Computed values

| crystal | space group | method | remark | highest phonon wavenumber at q = 0 (without LO–TO splitting) [cm^-1] |
|---|---|---|---|---|
| PtPdGeSi | P21 | PET-OMat-S (machine-learned potential) | without LO-TO splitting | 347 |
| HfZr3C2N2 | Cm | PET-OMAD-S (machine-learned potential) | without LO-TO splitting | 637 |
| K2HgSnBr6 | P4/mmm | MACE-MPA-0 (machine-learned potential) | without LO-TO splitting | 132 |
| Co2AlCu | P-6m2 | EAM (force field) | without LO-TO splitting | 320 |